Calculations on a surface Co atom (bonded to 7 Si, and to Ta of the adsorbate; 0.2 Å below the adsorbate-free surface's top heavy atom) beside reacted Ta(NMe2)5 (split into C8H24N4Ta (on Co and Si) and C2H6N (on Si)) on clean Si-Co-Si trilayer-terminated CoSi2(111) (at a coverage of 0.91/nm²) with r²SCAN+rVV10 (remark: other products may be lower) yield a minimum Co–Si bond length of 2.24 Å, a longest Co–Si bond of 2.60 Å and a d(Co–Ta_ads) of 2.77 Å.